Compound & Symmetry & Case & measured & Functional & Remark & Calculated minimum direct band gap [eV] \\
\hline
aluminum antimonide (AlSb) & No. 205 & - & AlSb (F-43m): smallest direct gap 2.22 eV (single crystal, 300 K, p-type, electroreflectance) & DFT (LDA) & doubtful: the gap is so narrow that the bands may be crossed or inverted & 0.121 \\
ordered In$_{0.5}$Ga$_{0.5}$Te & - & sheet & - & GLLB-SC & - & 2.407 \\
MgCd$_{2}$HgSe$_{4}$ & No. 25 & +3% uniaxial deformation along [010] & - & DFT-PBE & - & 0.431 \\
ordered Hf$_{0.25}$Zr$_{0.75}$O$_{2}$ & No. 25 & - & - & mBJ & - & 5.180 \\
ordered AlTe$_{0.5}$Se$_{0.5}$ & No. 160 & - & - & DFT (LDA) & - & 1.137 \\
ZrSi2N4 & R3m & - & - & HSE06@PBE & - & 3.522 \\
Na6AsPO8 & P23 & at 7.5 GPa & - & DFT-r2SCAN & - & 4.623 \\
ordered CdTe$_{0.5}$Se$_{0.5}$ & No. 115 & (001) in-plane biaxial strain of -3% & - & PBEsol+D3(BJ) & - & 0.520 \\